When VRu₂Zn (#123) is calculated with hybrid DFT (HSE06), the density of states N(E) averaged over approximately E_F ± 0.2 eV is 0.470 states/eV per atom, the avg. Fermi velocity v_F is 4.702 10⁵ m/s, the isotropic shear modulus μ (Hill approximation) is 103.6 GPa, the modulus of elasticity (Hill average) is 271.4 GPa, the elastic tensor component C11 is 414.1 GPa and the elastic tensor component C12 is 166.7 GPa.